Calculated properties

r2SCAN ΔSCF gives the F_O–La_Hf complex in monoclinic hafnia in P21/c (charge -2, on the O site with 3 Hf at 2.04 to 2.14 Å, atom: O with 2 Hf at 1.98 to 2.07 Å and 1 La at 2.23 Å, 2.2 Å from the defect) (remark: such values missed their lab check) a core-level O 1s binding-energy shift (relative to the same site in the perfect crystal) of -0.79 eV, a core-level O 1s binding-energy shift (relative to the mean over O's sites in the perfect crystal) of -1.04 eV, an initial-state part of the O 1s shift (relative to the same site in the perfect crystal) of -0.73 eV and a final-state (screening) part of the O 1s shift (relative to the same site in the perfect crystal) of -0.06 eV.
HSE06 ΔSCF on r2SCAN geometries predicts that a random atom in amorphous InGaZnO_x (In/Ga/Zn molar ratio 3/2/1) (defect-free) (remark: not checked against measurements; a learned potential made the glass) has a core-level O 1s binding-energy shift (relative to its element's mean in the defect-free film, mean over 64 sites) of -0.05 eV, a core-level O 1s binding-energy shift (relative to its element's mean in the defect-free film, lowest of 64 sites) of -0.93 eV, a core-level O 1s binding-energy shift (relative to its element's mean in the defect-free film, highest of 64 sites) of 0.68 eV, a scatter (1σ) of the core-level O 1s binding-energy shift (over 64 sites) of 0.36 eV, a core-level O 1s binding-energy shift (relative to its element's mean in the defect-free film, mean over the 16 sites where it's bonded to 2 In and 1 Ga) of -0.07 eV and a core-level O 1s binding-energy shift (relative to its element's mean in the defect-free film, mean over the 6 sites where it's bonded to 2 In and 2 Ga) of 0.32 eV.
LAK ΔSCF on r2SCAN geometries predicts that an O atom (neighbours Zn at 1.96 Å (which has 4 O), Zn at 2.00 Å (4 O), Zn at 2.05 Å (4 O), Zn at 2.19 Å (4 O), In at 2.60 Å (6 O)) in amorphous In-Ga-Zn oxide (In:Ga:Zn = 1:3:6) (defect-free, quenched sample 5) (remark: not checked against measurements; a learned potential made the glass) has a core-level O 1s binding-energy shift (relative to its element's mean in the defect-free film) of 0.12 eV.
r2SCAN ΔSCF on HSE06 geometries predicts that an O atom (bonded to 4 Hf at 2.06 to 2.51 Å; 2.6 Å from the defect's centre; 4.3 Å into the amorphous HfO2 from the interface) at an O vacancy (charge -2; spin moment 2 μB; 5.1 Å into the amorphous HfO2 from the interface) in a stack of amorphous HfO2 on amorphous Al2O3 (remark: atoms' shifts narrowly missed their lab check; one small model of the interface; the mean of any spin-split line; includes a wider rearrangement of the stack) has a core-level O 1s binding-energy shift (relative to the mean line inside the amorphous HfO2 without the defect) of -0.42 eV.
HSE06 ΔSCF on r2SCAN+rVV10 geometries gives an O atom (bonded to 2 Si of the surface) of reacted H2O2 (split into H2O (with no bond to the surface) and O (on Si)) on chlorine-terminated silicon (111) with one chlorine atom on each outermost silicon atom (areal coverage of 0.87 per square nanometer) (remark: not checked against measurements; other products may be lower) a core-level O 1s binding-energy shift (relative to O bonded to H and O in gaseous H2O2) of -4.15 eV.
r2SCAN ΔSCF on HSE06 geometries predicts that an O atom (bonded to 3 Si at 1.70 to 1.81 Å; 3.6 Å from the defect's centre; 3.6 Å into the amorphous SiO2 from the interface) at an O vacancy (charge +2; 2.9 Å into the amorphous SiO2 from the interface) in a stack of amorphous Al2O3 on amorphous SiO2 (remark: atoms' shifts narrowly missed their lab check; one small model of the interface) has a core-level O 1s binding-energy shift (relative to the same atom without the defect) of 3.36 eV.
LAK ΔSCF on r2SCAN geometries predicts that an O atom (neighbours In at 2.03 Å (which has 4 O), In at 2.11 Å (5 O), In at 2.13 Å (6 O); 3.08 Å from the defect) at an O vacancy (charge +2; the missing O was bonded to 2 In and 1 Ga; nearest metals Ga at 2.0 Å, In at 2.5 Å, In at 3.0 Å, In at 3.2 Å and Ga at 3.4 Å) in amorphous In-Ga oxide (In:Ga = 3:1) (remark: not checked against measurements; a learned potential made the glass; includes a lasting rearrangement of the glass; without the cell's charged background, about 0.2 eV higher per unit of positive charge) has a core-level O 1s binding-energy shift (relative to its element's mean in the defect-free film) of -0.38 eV.
PBEsol ΔSCF on r2SCAN geometries gives Al on Zr's site next to Ga on Zr's site in monoclinic ZrO2 in P21/c (charge -2, atom: O with 1 Al at 1.92 Å and 2 Zr at 2.13 to 2.17 Å, 1.9 Å from the defect) (remark: such values missed their lab check) a core-level O 1s binding-energy shift (relative to the same site in the perfect crystal) of -0.87 eV and a core-level O 1s binding-energy shift (relative to the mean over O's sites in the perfect crystal) of -0.65 eV.
r2SCAN ΔSCF gives La on Zr's site next to interstitial H in HfZrO4 in Pc (polar orthorhombic phase, Hf and Zr in alternate (001) planes, charge 0, atom: O with 1 Hf at 2.02 Å, 1 Zr at 2.07 Å and 1 La at 2.21 Å, 2.2 Å from the defect) (remark: such values missed their lab check) a core-level O 1s binding-energy shift (relative to the same site in the perfect crystal) of -0.26 eV, a core-level O 1s binding-energy shift (relative to the mean over O's sites in the perfect crystal) of -0.48 eV, an initial-state part of the O 1s shift (relative to the same site in the perfect crystal) of -0.34 eV and a final-state (screening) part of the O 1s shift (relative to the same site in the perfect crystal) of 0.08 eV.
HSE06 ΔSCF on r2SCAN geometries gives the O atom (of those within 4 Å) whose 1s level changes most at an O vacancy holding one H (charge -1; with two electrons trapped on metals) in amorphous InGaZnO_x (In/Ga/Zn molar ratio 2/1/2) (remark: not checked against measurements; a learned potential made the glass; without the cell's charged background, about 0.2 eV higher per unit of positive charge; most sites may ionize in a larger cell; some sites aren't minima in HSE06; some sites include a lasting rearrangement of the glass; most sites are probably less stable than at charge +1) a core-level O 1s binding-energy shift (relative to its element's mean in the defect-free film, mean over 25 sites) of -0.15 eV, a core-level O 1s binding-energy shift (relative to its element's mean in the defect-free film, lowest of 25 sites) of -0.93 eV, a core-level O 1s binding-energy shift (relative to its element's mean in the defect-free film, highest of 25 sites) of 1.11 eV, a core-level O 1s binding-energy shift (relative to its element's mean in the defect-free film, mean over the 3 sites where it's bonded to 3 In and 1 Zn) of 0.45 eV, a core-level O 1s binding-energy shift (relative to its element's mean in the defect-free film, mean over the 3 sites where it's bonded to 1 In, 1 Ga and 1 Zn) of -0.29 eV and a core-level O 1s binding-energy shift (relative to its element's mean in the defect-free film, mean over the 3 sites where it's bonded to 1 In and 2 Zn) of -0.55 eV.
LAK ΔSCF on r2SCAN geometries predicts that an O atom (neighbours Zn at 1.98 Å (which has 4 O), Zn at 2.00 Å (4 O), In at 2.08 Å (5 O), In at 2.29 Å (6 O)) in amorphous In-Zn oxide (In:Zn = 1:5) (defect-free, quenched sample 5) (remark: not checked against measurements; a learned potential made the glass) has a core-level O 1s binding-energy shift (relative to its element's mean in the defect-free film) of -0.21 eV.
HSE06 ΔSCF gives an O atom (bonded to 2 Si at 1.60 to 1.71 Å with an angle of 128°; 2.2 Å from the defect's centre; 4.1 Å into the amorphous SiO2 from the interface at the Si face (0001) of 4H-SiC) at interstitial H (charge -1; 2.1 Å into the amorphous SiO2 from the interface at the Si face (0001) of 4H-SiC) in a stack of 4H-SiC with a nitrided SiO2 dielectric on its polar faces (remark: atoms' shifts narrowly missed their lab check; one small model of the interface) a core-level O 1s binding-energy shift (relative to the same atom without the defect) of -2.00 eV.